Computed values

At the PBEsol at r2SCAN's lattice level, a nearest-neighbor $\mathrm{V_{Ga}}$–$\mathrm{Si_{Ga}}$ pair in cubic GaP (charge -2, Cs symmetry) shows a mean distance from Si to 4 P neighbours (for the defect's Si, 64-site cell, one k-point) of 2.292 Å.